First-principles data

DFT-r2SCAN gives cubic Mn1 Zn12 (No. 204) (same cell size and shape as MnAl12) (remark: doubtful; without LO-TO splitting) a highest optical phonon frequency at Γ of 214 cm⁻¹.
DFT-r2SCAN gives tetragonal In4 N5 Sc1 (No. 119) an effective mass of electrons of 0.11 mₑ.
GW (G0W0@PBE) gives tetragonal Ni1 Si1 (No. 129) a theoretical band gap of 0.00 eV. Experiment gives Ni1 Si1 (Pnma) a band gap of 0 eV (metallic, no gap).
LDA (VWN) gives orthorhombic Cl2 Li1 Na1 (No. 38) (remark: doubtful: it includes the strain energy of another functional's geometry) an enthalpy of mixing ΔH_mix from the P63/mmc end members LiCl and NaCl of 45.42 meV atom⁻¹.
MACE-MPA-0 (machine-learned potential) gives orthorhombic Ag2 O3 (No. 43) ((100) plane strained biaxially by -3%, remaining dimensions unchanged) a lowest optical-branch frequency at the BZ center (negative for an imaginary mode) of 76.46 cm⁻¹.
r²SCAN+rVV10 gives orthorhombic Co6 Nb1 Sn3 Zr2 (No. 71) a ΔHf of -0.38 eV per atom.
LAK predicts that tetragonal KHF2 has an effective mass of electrons of 0.56 mₑ.
DFT-PBEsol predicts that tetragonal Ge7 Sn1 (No. 121) has a ΔHf of 0.02 eV per atom.
DFT-HSE06 predicts that CaScCu2Ge2 (P-3m1) has a lowest optical-branch frequency at the BZ center (negative for an imaginary mode) of 44.40 cm⁻¹.
DFT-r2SCAN predicts that trigonal Co2 La1 Sn2 Zr1 (No. 164) has a theoretical band gap of 0.00 eV.
WC gives cubic Ag1 Br6 I1 (No. 225) (remark: doubtful: it includes the strain energy of another functional's geometry) a ΔHf of -0.16 eV per atom.
r²SCAN+D3(BJ) predicts that rhombohedral Hg1 S1 Te4 Zn4 (No. 160) (remark: doubtful: the gap is so narrow that the bands may be inverted) has a direction-averaged hole mass mh (harmonic mean) of 0.176 mₑ.
r²SCAN+SOC gives CsGeTeS2 (P1) an effective mass of electrons of 0.65 mₑ.
DFT (LDA) predicts that BaBi2O6 (P-31m) has a volume per atom of 17.0 Å³/atom.
r²SCAN+rVV10+SOC gives tetragonal Al3 Cu2 Ru1 (No. 123) a volume per atom of 13.0 Å³/atom.
PET-OMAD-S (machine-learned potential) predicts that TaNb2Ag6In3 (Cmmm) (remark: doubtful: the cell isn't fully relaxed) has a K0 of 115 GPa.
DFT-HSE06 predicts that triclinic Br1 Cl5 K3 Lu1 (No. 1) has a volume per atom of 33.5 Å³/atom.
PET-MAD-S 1.6+D3(BJ) (machine-learned potential) predicts that monoclinic As2 Cd1 P2 Sn2 Zn1 (No. 5) has a G_Hill of 30.10 GPa, a VRH-averaged elastic modulus E of 77.77 GPa, a Γ-point frequency of the computational cell's topmost phonon branch of 328.2 cm⁻¹, an enthalpy of mixing ΔH_mix from the I212121 end members CdSnPAs and ZnSnPAs of 6.249 meV atom⁻¹, a Voigt-Reuss-Hill Poisson ratio ν_VRH of 0.292 and a longitudinal wave speed cL in a polycrystal of 4.434 km/s.
DFT-r2SCAN gives monoclinic Ba2 O6 Pb1 Pt2 Sr1 (No. 8) (biaxially strained by -0.8% in the (010) plane) a theoretical band gap of 0.61 eV.
DFT-HSE06 predicts that monoclinic Pb4 S1 Te3 (No. 12) has a theoretical band gap of 1.11 eV.
DFT-r2SCAN gives triclinic Be1 Cd1 Ge1 O1 S3 (No. 1) (biaxially strained by +1% in the (010) plane) an a-axis lattice constant of 5.302 Å, a b-axis lattice constant of 5.490 Å, a lattice constant c of 5.839 Å, a ρ of 3.828 g cm⁻³, an avg. NN distance rNN of 1.955 Å and a distance from beryllium to the closest atom in its first coordination shell of 1.577 Å.
DFT (LDA) predicts that tetragonal As6 Ge1 Hf4 Pb1 (No. 121) has a DOS near EF (about ±0.4 eV) of 0.383 states/eV per atom.
DFT (LDA) predicts that orthorhombic Mg1 O3 V1 (No. 63) has a maximum local spin moment of 1.102 Bohr magnetons.
DFT-r2SCAN gives monoclinic At1 S1 Y1 (No. 11) (same cell size and shape as BiSAt) a static relative permittivity of 7.8.